First-principles data

Formula & Symmetry & Case & Method & Remark & Ionization potential [eV] \\
\hline
Ba2HfO4 & I4/mmm & (001) surface, 6.8 Å film & PBE & - & 3.56 \\
indium monotelluride & R3m & isolated sheet, 3-layer-thick film & PBE+D3(BJ) & doubtful & 4.79 \\
thorium oxyselenide & P4/nmm & (100) surface plane, t_film = 4.0 Å & r²SCAN+rVV10 & - & 6.33 \\
ordered Mg0.5Zn0.5O & P4/mmm & (110) surface plane, t_film = 4.2 Å & HSE03 & - & 5.40 \\
ordered In0.4Al0.6As & R3m & (11-20) surface plane, t_film = 4.1 Å & PBEsol & - & 5.45 \\
InGaAlP3 & P3m1 & (11-20) surface plane, t_film = 7.9 Å & HSE06@PBE & - & 5.91 \\
zinc-blende silicon carbide & - & (110) surface plane, 6.2 Å thick hydrogen-passivated film & HSE06@PBE & - & 5.77 \\
thallium gallium telluride & I4/mcm & (101) surface plane, t_film = 5.3 Å & LAK & - & 4.96 \\
yttrium orthophosphate & - & thin film exposing the (100) face, thickness ≈ 10 Å & WC & - & 7.28 \\
Ba3In2O6 & I4/mmm & (101) surface, 4.1 Å film & vdW-DF2 & - & 4.48 \\
GaAl2P2N & Imm2 & (100) surface plane, t_film = 9.0 Å & AM05 & - & 5.01 \\
hafnia & P4_2/nmc & (100) surface plane, t_film = 14.1 Å & r2SCAN & - & 6.02 \\